DFT results

A Co atom (bonded to 5 C; one of 2 alike) of intact adsorbed dicobalt hexacarbonyl tert-butylacetylene on clean c-TaN(100) with a distorted structure (coverage 0.65 × 10¹⁴ cm⁻²) was studied in r²SCAN+rVV10 (remark: the thin slab distorts; the surface is metastable, as it has a lower form; a lower magnetic state wasn't used; partly dissociated, with a bond stretched by over 18%), where its shortest Co–C bond length equals 1.74 angstrom, its longest Co–C bond equals 2.06 angstrom and its height relative to the topmost heavy atom of the surface before adsorption equals 2.6 angstrom.